crystal; space group; case; theory; theoretical band gap [eV]
Cd4PdSr; #187; on the lattice of SrPdAg4; DFT (PBEsol); 0.00